Simulation summary

YB2, (11-20) film, about 12 Å thick by PBE+rVV10L → work function 3.03 eV
tetragonal TiZrPb2O6 [I4mm] by DFT (PBE) (remark: doubtful: it includes the strain energy of another functional's geometry) → E_mix (ref. PbTiO3 and PbZrO3, both P4mm) 7.119 meV atom⁻¹
ferrite (Fe), (001) surface plane, 15.6 Å thick layer by PBE+rVV10L → work function 4.01 eV [experiment: work function = 4.4 eV ((001) face, approximate value)]
tetragonal In2Ca4N [I4_1/amd], neutral Vac_N, 28-atom supercell by DFT (r2SCAN) → DOS near EF (about ±0.4 eV) 0.289 states/eV per atom
TaNb3C4 [R-3m], (11-20) surface, 4.7 Å film by DFT (PBEsol) → computed bandgap 0.00 eV
trigonal NbTiCN(11-20) slab [P3m1], 4.4 Å thick layer by DFT (PBEsol) → average nearest-neighbor distance 2.026 Å, height difference between the highest and lowest nuclei in the film 2.781 Å, separation of the closest pair of atoms 1.948 Å
trigonal Mo2W(0001) slab [P-3m1], 13.6 Å thick layer by DFT (PBEsol) → surface energy per unit area 3.43 J m⁻²
cubic PaSO [F-43m] by DFT (r2SCAN) → DOS near EF (about ±0.2 eV) 1.099 states/eV per atom, ⟨vF⟩ 1.678 10⁵ m/s
Ge4Se3S, Sb substituting for S in a sheet, 1 in 4 by DFT (PBE) (remark: doubtful) → cell spin magnetic moment 0.500 Bohr magnetons, maximum atom-resolved spin moment 0.051 Bohr magnetons
monoclinic Cd4Zn2Se3Te3 [Cm] by DFT (PBEsol) (remark: doubtful: the gap is so narrow that the bands may be inverted) → hole effective mass (harmonic mean over directions) 0.128 m_e
monoclinic MnMgS2(010) slab [Cm], 7.3 Å thick layer by SCAN (remark: not the ground state; doubtful: it includes the strain energy of another functional's geometry) → surface energy per unit area 0.58 J m⁻²
trigonal Mg2Li3 [P3m1], Cu_Li (site 2 of 6), sublattice concentration 1/24 by PET-MAD-S 1.6 (machine-learned potential) → energy of substitution 0.63 eV